{"compound": "zinc(II) oxide", "system": "N_O-V_Zn, net spin 1 μB at charge 0 and 2 μB at charge -1, in a metastable form at charge 0", "method": "HSE06 + one-dimensional multiphonon theory", "remark": "one charge is never the lowest (negative U); may be a broken-symmetry spin state; the carrier's state changes on the way, so the curve is extrapolated; from an extrapolated curve; such values missed their lab check badly, and real capture can be far faster", "electron capture cross section by direct multiphonon emission at room temperature for the defect in charge state 0 [cm²]": 3.2e-19, "electron capture cross section by direct multiphonon emission at 150 K for the defect in charge state 0 [cm²]": 5.1e-20, "electron capture cross section by direct multiphonon emission at 450 K for the defect in charge state 0 [cm²]": 1.2e-18, "direct multiphonon rate coefficient for electron capture at room temperature into the defect with initial charge q = 0 [cm³/s]": 7.5e-12, "activation energy of the electron capture cross-section near 300 K, charge state 0 [eV]": 0.08}
{"compound": "ordered Hf0.5Zr0.5O2", "space_group": "Pc, no. 7", "system": "Mg_Hf-V_O, on the O site with 2 Hf + 1 Zr neighbours at a mean 2.11 Å, net spin 0 μB at charge 0 and 1 μB at charge -1", "method": "DD-r²SCAN + one-dimensional multiphonon theory with HSE06 coupling", "remark": "from an extrapolated curve; near or past the s-wave limit, so it only shows fast capture; such values missed their lab check badly, and real capture can be far faster", "electron capture cross section by direct multiphonon emission at room temperature for the defect in charge state 0 [cm²]": 9.7e-15}
{"compound": "germanium", "system": "point defect Tc_Ge, net spin 1 μB at charge 0 and 0 μB at charge -1", "method": "DD-r²SCAN + one-dimensional multiphonon theory with HSE06 coupling", "remark": "other routes probably dominate; such values missed their lab check badly, and real capture can be far faster", "direct multiphonon-emission cross section for valence-band hole capture at room temperature, q = -1 [cm²]": 3.7e-20}
{"compound": "β-silicon nitride", "space_group": "P63/m, no. 176", "system": "Ge_Si-H_i, net spin 1 μB at charge -2 and 0 μB at charge -3, in a metastable form at charge -3", "method": "HISS + one-dimensional multiphonon theory with HSE06 coupling", "remark": "it has rearranged away from the named sites; one charge is never the lowest (negative U); the pair isn't bound at some charges; the repulsion is overstated; depends on where the coupling is taken; such values missed their lab check badly, and real capture can be far faster", "electron capture cross section by direct multiphonon emission at room temperature for the defect in charge state -2 [cm²]": 3.2e-23}